First-principles data

At the RPBE level, an isolated Sb adatom on Mo(100) (remark: the same calculation in r2SCAN+rVV10 missed its lab check on barriers; probably depends on the cell's size) shows an exchange diffusion barrier with a surface atom of 1.546 eV.